Computed values

Task: estimate the RPBE on rescaled r2SCAN geometries result for (111) cleavage through a layer of substitutional Te on Cu sites in copper (Cu) [Fm-3m, no. 225] (Te coverage 4.52 atoms nm⁻² or 1 per 4 primitive 1×1 cells, no net cell charge, cleavage through a 2.06 Å interlayer gap) (remark: not checked against measurements).
Answer: relaxed work of separation (both faces together) 0.656 J/m²

Q: What does PBEsol on rescaled r2SCAN geometries give for (111) cleavage through a layer of substitutional W on Al sites in aluminium (Al) [Fm-3m, no. 225] (W coverage 3.63 atoms nm⁻² or 1 per 4 primitive 1×1 cells, no net cell charge, cleavage through a 2.30 Å interlayer gap) (remark: not checked against measurements)?
A: The relaxed work of separation (both faces together) is 2.34 J/m².